Calculated properties

We ran ωB97M-V/SMD//B3LYP-D4 on the second transition state for Ge–O bond cleavage in Ge(OH)₃-OGe(OH)₃ (GeO₂ cluster model) by HF in aqueous solution (1 further explicit water, etchant at 1 mol/L, associative path; at this point: H transfer) and found that its Wiberg index of the scissile Ge–O bond to the leaving group is 0.59, its charge of the central Ge in Knizia's intrinsic atomic orbital scheme is 1.79 e and its IAO atomic charge on the departing O atom is -0.97 e.
When the second intermediate in the aqueous cleavage of the Ge-O bond of Ge(OH)₃-OGe(OH)₃ (a cluster model of GeO₂) by water (6 further explicit waters, in pure water, associative path; at this point: adduct) is calculated with ωB97M-V/SMD//B3LYP-D4, the Wiberg index of the scissile Ge–O bond to the leaving group is 0.50, the charge of the central Ge in Knizia's intrinsic atomic orbital scheme is 1.72 e and the IAO atomic charge on the departing O atom is -0.92 e.
We ran ωB97M-V/SMD//B3LYP-D4 on the fourth transition state in the aqueous cleavage of the Ge-O bond of Ge(OH)F2-OSiH3 (a cluster model of SiGe's oxide) by HF with H3O⁺ (3 further explicit waters, etchant at 1 mol/L, its parts already together, associative path; at this point: Ge-O breaks) and found that its Wiberg index of the scissile Ge–O bond to the leaving group is 0.08, its charge of the central Ge in Knizia's intrinsic atomic orbital scheme is 1.88 e and its IAO atomic charge on the departing O atom is -0.86 e.
When transition state 1 of aqueous acid hydrolysis by H₃O⁺ cleaving the Ge-O bond of Ge(OH)₃-OGe(OH)₃, modelling GeO₂ (2 further explicit waters, etchant at 1 mol/L, associative path; at this point: Ge-O forms) is calculated with ωB97M-V/SMD//B3LYP-D4, the Wiberg index of the scissile Ge–O bond to the leaving group is 0.72, the charge of the central Ge in Knizia's intrinsic atomic orbital scheme is 1.76 e, the IAO atomic charge on the departing O atom is -0.93 e and the Ge-O Wiberg bond order (forming bond) is 0.20.
We ran ωB97M-V/SMD//B3LYP-D4 on the intermediate (IM) on the aqueous-phase pathway for Ge–O bond breaking by H₃PO₄ in the GeH(SiH₃)₂-OH cluster model of SiGe (3 further explicit waters, etchant at 1 mol/L, associative path; at this point: adduct) and found that its Wiberg index of the scissile Ge–O bond to the leaving group is 0.15, its charge of the central Ge in Knizia's intrinsic atomic orbital scheme is 0.45 e and its IAO atomic charge on the departing O atom is -0.76 e.
We ran ωB97M-V/SMD//B3LYP-D4 on the first transition state in the aqueous cleavage of the Ge-O bond of Ge(OH)3-OSiH3 (a cluster model of SiGe's oxide) by water (1 further explicit water, in pure water, associative path; at this point: Ge-O forms) and found that its Wiberg index of the scissile Ge–O bond to the leaving group is 0.71, its charge of the central Ge in Knizia's intrinsic atomic orbital scheme is 1.78 e, its IAO atomic charge on the departing O atom is -0.99 e and its Ge-O Wiberg bond order (forming bond) is 0.10.